Computed values

formula & space group & case & method & remark & result \\
\hline
hexagonal SiC & P6_3mc, #186 & 6H, relaxed (pure) shear in the (10-10)[-12-10] system & PBEsol & the same calculation in r2SCAN missed its lab check & ideal shear strength (first maximum of the true stress) 32.3 GPa \\
cubic aluminum nitride AlN & F-43m, #216 & pure shear stress on the (111) plane in the [1-10] direction & HSE06 on r²SCAN geometries & the same calculation in r2SCAN missed its lab check & ideal shear strength (estimated at the r2SCAN peak strain) 14.3 GPa \\